Computed values

r2SCAN predicts that the Si-F complex (substitutional Si and off-center substitutional F on two Ru sites) in Ru (space group P63/mmc) (96-site cell, d_pair = 2.38 Å, site-to-site distance 2.65 Å, no host neighbors in common, CN(F–Ru) = 2) has a d_min(F-Ru) of 2.12 Å and an off-center displacement of F of 0.75 Å. TASK gives the Ge interstitial near the interface between HfO2/SiO2 and Si0.75Ge0.25(001) strained to Si (7.0 Å into the Si0.75Ge0.25 from interface 4, the lower (001) face of Si0.75Ge0.25 against SiO2, bonded to 2 Ge + 4 Si at charge +2, bonded to 3 Si at charge -2) (remark: one site in one model; shallow levels aren't counted) a stable charge state q at E_F = E_V (Si0.75Ge0.25) of 2 e and a q (E_F at Si0.75Ge0.25 CBM) of 0.00 e. DD-r²SCAN predicts that As on O's site in monoclinic ZrO2 (space group P21/c) (on the O site with 3 Zr neighbours at a mean 2.09 Å, net spin 0 μB at charge +5 and 1 μB at charge +4, in a metastable form at charge +4) (remark: it has rearranged away from the named sites; one charge is never the lowest (negative U); such values missed their lab check) has a vertical emission energy for radiative electron capture at charge state +5 of 1.64 eV and an optical ionization energy (vertical) for electron detrapping from charge +4 of 3.74 eV. HSE06 gives Bi on the Si site in sinoite (Si2N2O) (net spin moment: 0 μB for charge -1, 1 μB for charge -2) (remark: it has rearranged away from the named sites; one charge is never the lowest (negative U)) a (1-/2-) CTL above the VBM of 6.05 eV and a (1-/2-) CTL below the CBM of 0.55 eV. HISS predicts that a Si dangling bond with three Si back-bonds in the near-interface region of Si(001) covered by HfSiO4 (0.5 Å into the Si from interface 2, the lower (001) face of Si against HfSiO4, total charge 0, reaction: Si• + HF → Si-F + H) (remark: one path at one site in one model; the released atom ends up bonded, not free; not checked against measurements) has an energy of the initial state with respect to the neutral dangling bond plus free HF of -0.28 eV, an apparent reaction barrier measured from the isolated neutral dangling bond and gaseous HF of 1.37 eV and a FS energy referenced to the separated reactants, neutral dangling bond and gas-phase HF of -0.47 eV. one-shot HSE06 on r²SCAN+rVV10 orbitals and geometries predicts that a free-standing (110) film of 6 cation layers cut from rutile (P42/mnm) TiO2 (2×1 cell, bare, doped with 1 Ge for Ti per 38 Å² cell, dopants in the second cation layer) (remark: the same calculation in r2SCAN+rVV10 missed its lab check) has a segregation energy of Ge from the film's middle, negative if favorable of -0.014 eV per Ge. rev-vdW-DF2//r²SCAN+rVV10 predicts that the reaction Ti(Me2amd)* + H(Me2amd)(g) → Ti(Me2amd)2* + H* (on O) (Me2amd = N,N'-dimethylacetamidinate) at a top Ti atom (originally bonded to 5 O) on adsorbate-free rutile-type TiO2(110) (1.15 nm² slab cell) (remark: not checked against measurements; a state may be metastable; crowded by its periodic images; sensitive to the slab's thickness) has a reaction energy ΔE for taking up the ligand of -0.14 eV. PBEsol predicts that the band of the O-H stretch of hydrogen-bonded OH bonded to Si (one mode per cell) at the reacting site after the step O-H* + Hf(OEt)4 → O-Hf(OEt)3* + EtOH on α-cristobalite SiO2(101) surface with 4.9 single silanol groups per nm² (1.6 nm² per periodic cell) (remark: not checked against measurements; the product may have lower forms; rough, from few k-points) has an IR band intensity per simulation cell (sum over both field directions parallel to the surface) of 1900 km/mol. binary-encounter-Bethe (BEB) theory on G0W0 levels//ωB97X-D3(BJ) predicts that gaseous GeH2(NCMe) (name: (acetonitrile)dihydridogermanium) (remark: not checked against measurements) has an electron-impact total ionization cross section (TICS) at 50 eV of 11.6 Å², an electron-impact total ionization cross section (TICS) at 70 eV of 11.8 Å², an electron-impact total ionization cross section (TICS) at 100 eV of 11.1 Å², an electron-impact total ionization cross section (TICS) at 200 eV of 8.40 Å², an electron-impact total ionization cross section (TICS) at 500 eV of 4.78 Å² and an electron-impact total ionization cross section (TICS) at 1000 eV of 2.86 Å². r²SCAN+rVV10 + harmonic transition-state theory on rescaled rev-vdW-DF2 geometries and vibrations predicts that inward N diffusion at the FM Co(0001) surface (θ_N = 4.2 nm⁻² (2 atoms/cell), least-bound adatom, IS: lowest on-surface minimum, FS: lowest subsurface minimum at depth ≤ 2.15 Å, rest of the adlayer still adsorbed) (remark: not checked against measurements; a lower route may have been missed) has a log₁₀ k (T = 200 °C, k in s⁻¹) of -5.0, a log₁₀ k (T = 300 °C, k in s⁻¹) of -1.9 and a log₁₀ k (T = 400 °C, k in s⁻¹) of 0.3. r²SCAN+rVV10//rev-vdW-DF2 gives the reaction Hf(MeCp)(NH)* → Hf(MeCp)N* + H* on Hf/N-terminated HfN(100) (remark: the same calculation in rev-vdW-DF2 missed its lab check; the barrier may be too low, as DFT didn't follow the whole path) an energy barrier for the surface reaction from the adsorbed initial state of 1.01 eV. DD-PBE0 on HSE06 geometries predicts that Rh on the Ga site in InGaZnO4 (space group P2/m) (Ga/Zn row ordering, q = 0, S = 1, near-Cs symmetry) has a net spin magnetization summed over all Ga sites of 0.01 electrons, a net spin magnetization summed over all In sites of 0.00 electrons, a net spin magnetization summed over all O sites of 0.48 electrons, a net spin magnetization summed over all Rh sites of 1.48 electrons and a net spin magnetization summed over all Zn sites of 0.03 electrons. r²SCAN ΔSCF on r²SCAN+rVV10 geometries gives a surface Co atom (bonded to 7 Si, and to Hf of the adsorbate; 0.6 Å below the adsorbate-free surface's top heavy atom; one of 3 alike) beside intact adsorbed HfCp(NMe2)3 on clean CoSi2(111) surface with Si–Co–Si trilayer termination (surface concentration Γ = 0.91 nm⁻²) (remark: its lab check passed, but had no case like this; partly dissociated, with a bond stretched by over 18%; its calibration, in a metal, may not carry over) a Co 2p3/2 BE (vs. E_F, one-point calibration to experiment) of 778.40 eV. ωB97X-D3(BJ) gives the transition state of the gas-phase silylation Co(tmeda)Cl2 + SiH2Cl2 → Co(SiHCl2)(tmeda)Cl + HCl (quartet path; tmeda: tetramethylethylenediamine) an absolute frequency of the imaginary mode of 709 1/cm, a bond length d_Co–H of the additional bond between the two reacting species of 1.79 Å, a MBO(Co–H) for the additional bond between reactants 1 and 2 of 0.20, a bond length d_Cl–Si of the additional bond between the two reacting species of 3.30 Å, a MBO(Cl–Si) for the additional bond between reactants 1 and 2 of 0.12 and a Hirshfeld partial charge summed over the first reactant's atoms of 0.04 e. HSE06 gives the Ta–Al complex (Ta(Hf)–Al(Hf)) in ferroelectric orthorhombic HfO2 (charge -1, spin 1/2, about C1 symmetry, nucleus: Ta with 7 O at 1.97 to 2.33 Å, part of the defect and with the most spin) (remark: transition-metal guests' couplings missed their lab check; much of the isotropic part may be the PAW potential's error; the PAW potential made test molecules' isotropic parts too large; the electron may be partly the host's own; the orbital term is left out, and may be large; the isotropic part lacks core polarization; in a test radical the isotropic part was over 25% off the all-electron value) an isotropic part a_iso of the ¹⁸¹Ta hyperfine tensor of -490 MHz. rev-vdW-DF2 gives the reaction Si2H6* → SiH3SiH2* + H* on Co/Si-terminated CoSi(100) precovered with 4.3 PF3 per nm² (1.17 nm² cell) (remark: this method missed its lab check on clean surfaces' barriers) an energy barrier for the surface reaction from the adsorbed initial state of 0.16 eV, an activation energy of the reverse reaction from the separately adsorbed products of 0.14 eV, a saddle-point energy with respect to the gaseous reactant of -0.96 eV and a ΔE_a,app (covered − clean), with gas-phase reference states of 1.09 eV. binary-encounter-Bethe (BEB) theory on G0W0 levels//ωB97X-D3(BJ) predicts that gaseous AlMe(hfac) (name: (hexafluoroacetylacetonato)(methyl)aluminium) (remark: not checked against measurements) has an electron-impact total ionization cross section (TICS) at 50 eV of 20.1 Å², an electron-impact total ionization cross section (TICS) at 70 eV of 22.9 Å², an electron-impact total ionization cross section (TICS) at 100 eV of 23.8 Å², an electron-impact total ionization cross section (TICS) at 200 eV of 20.7 Å², an electron-impact total ionization cross section (TICS) at 500 eV of 13.2 Å² and an electron-impact total ionization cross section (TICS) at 1000 eV of 8.26 Å². r²SCAN+rVV10 gives the band of the symmetric stretch of H bonded to B and Ge (mixed with the antisymmetric stretch of H bonded to B and Ge; one mode per cell) at the reacting site after the step B2H6(g) → BH3* + BH3(g) (at the two atoms of one dimer (bare Ge and bare Ge)) on otherwise H-covered Ge(001)-2×1 (2.6 nm² cell) (remark: not checked against measurements; the product may have lower forms) an IR intensity per cell with the field normal to the surface of 8.0 km/mol. rev-vdW-DF2 predicts that cyclo[CH2CH2CH2CHCH]* + * → cyclo[CH2CH2CHCHCH]* + H* over Pt(111) has a d(C–H) at the transition state for the bond being cleaved of 1.49 Å, an imaginary frequency of the transition state (magnitude, rigid slab) of 791 1/cm, a Bader charge on the adsorbate in the transition state (net) of 0.22 e and a ΔE_ZPE‡ for the forward reaction of -0.13 eV. optB88-vdW//rev-vdW-DF2 gives the reaction AlH(Me-amd)* → Al(Me-amd)* + H* on Al-terminated Ni2Al3(10-11) (Me-amd: N,N'-dimethylacetamidinate) (remark: this method puts whole depositions too far uphill) a reaction energy with each species adsorbed separately of 0.20 eV. LAK on r²SCAN geometries gives an O atom (bonded to 3 Ga; to 1 In and 2 Ga without the defect; 2.10 Å from the defect) at an O vacancy holding one H (charge -1; as H on metal; the missing O was bonded to 3 Ga; nearest metals Ga at 1.8 Å, Ga at 1.8 Å, Ga at 2.6 Å, Ga at 3.4 Å and Ga at 3.5 Å) in amorphous oxide of In and Ga in the atomic ratio 1:5 (remark: such values missed their lab check; a learned potential made the glass; metals trap two of the electrons, and in HSE06 such forms are almost never as stable as charge +1; includes a lasting rearrangement of the glass) a ¹⁷O NMR quadrupolar coupling parameter C_Q of 4.22 MHz. HSE06//r²SCAN+rVV10 gives the clean TiO2-terminated tetragonal SrTiO3(001) surface after substitution of 0.8 O nm⁻² by 2 F each (1.21 nm² slab cell) a vacuum potential energy step change from the unmodified surface, relative to the deep-slab potential of 0.45 eV. RPBE predicts that a stepped V(110) surface with a single Sb adatom at a close-packed step (remark: the same calculation in r2SCAN+rVV10 missed its lab check on barriers) has a migration barrier on the upper terrace, by hopping of 0.155 eV, a diffusion barrier for hopping along the lower step edge of 0.366 eV, a push-out barrier for step descent, from the upper edge of 0.279 eV and an ES barrier for descent by exchange, E_saddle(step) − E_saddle(terrace) of 0.145 eV. HSE06 on r²SCAN geometries predicts that an O atom (bonded to 1 In and 2 Ga; to 2 In and 2 Ga without the defect; 3.29 Å from the defect) at an O vacancy holding one H (charge -1; as H on metal; the missing O was bonded to 3 In and 1 Zn; nearest metals In at 1.9 Å, Zn at 2.2 Å, In at 2.3 Å, In at 2.5 Å and Ga at 3.2 Å) in amorphous In-Ga-Zn-O (In:Ga:Zn = 4:1:1) (remark: such values missed their lab check; a learned potential made the glass; it may ionize in a larger cell; metals trap two of the electrons, and in HSE06 such forms are almost never as stable as charge +1) has a ¹⁷O NMR quadrupolar coupling parameter C_Q of 5.32 MHz.